Compound & Space group & Case & Theory & Result \\
\hline
stibnite antimony trisulfide & - & N in an interstitial position & HSE06 & distance from the N atom to its nearest neighbour, S (charge +5) 1.61 Å; distance from the N atom to its nearest neighbour, S (charge +4) 1.64 Å; distance from the N atom to its nearest neighbour, S (charge +3) 1.69 Å; distance from the N atom to its nearest neighbour, S (charge -1) 1.68 Å; distance from the N atom to its nearest neighbour, Sb (charge -3) 2.02 Å \\
ordered ZnSe$_{0.25}$S$_{0.75}$ & P$\bar{4}$3m & N in an interstitial position, ordered alloy & DD-RSH-CAM & distance from the N atom to its nearest neighbour, S (charge +1) 1.55 Å; distance from the N atom to its nearest neighbour, S (charge 0) 1.65 Å; distance from the N atom to its nearest neighbour, S (charge -1) 1.66 Å; distance from the N atom to its nearest neighbour, Zn (charge -3) 1.91 Å \\